Task: estimate the r²SCAN result for a (110) thin film of Ir1 Mn1 Ti1 Zn1 (thickness of about 8 Å, with substitution of the outermost Ti by Hf).
Answer: net spin moment 0.76 μB/atom

Task: estimate the HSE06 result for a (100) thin film of Cd1 Co1 O1 S1 (thickness t ≈ 11 Å (ordered-cell indices), Ca substitution at the outermost Cd sites) (remark: doubtful: the cells may differ in a second way, such as a distortion that only some of them made, so their differences needn't come from the stated change).
Answer: net spin moment 0.58 μB/atom

Task: estimate the PBEsol+SOC result for a (110)-oriented surface of Al4 Mn1 Ru5 (P4/mmm) (t_film = 4.2 Å).
Answer: net spin moment 0.37 μB/atom

Q: What does PBEsol give for Mn1 Pd6 Rh2 (C2/m) (remark: not the ground state)?
A: The net spin moment is 0.39 μB/atom.